Computed values

SrF₂(111), reaction Sr* + 2 F* + 2 Si(CH3)3(OCH3)(g) → Sr vacancy + Sr(OCH3)2(g) + 2 SiF(CH3)3(g) at a top Sr atom (originally bonded to 7 F), 1.29 nm² cell
functional: RPBE//r2SCAN+rVV10
remark: r2SCAN+rVV10 missed its lab check on which materials etch
energy change of the overall reaction per etched atom: 5.28 eV